Calculated properties

[DFT-HSE06] LaGa₃Al intermetallic (I4mm, no. 107): DOS near EF (about ±0.4 eV) = 0.320 states/eV per atom